First-principles data

formula  space group  case  functional  remark  ballistic conductance per width (Fermi level shifted by -0.2 eV) [G₀/nm]  ballistic conductance per width (Fermi level shifted by -0.1 eV) [G₀/nm]  ballistic conductance per width (Fermi level shifted by +0.1 eV) [G₀/nm]  ballistic conductance per width (Fermi level shifted by +0.2 eV) [G₀/nm]
rhodium metal  Fm-3m  isolated 0.76 nm thick (100) slab, slab of 4 atomic layers, ordered O adlayer (6.9 atoms/nm²) on the top surface, 300 K, transport along [011]  PBEsol on rescaled r2SCAN geometries  not checked against measurements  13.5  12.3  13.9  12.4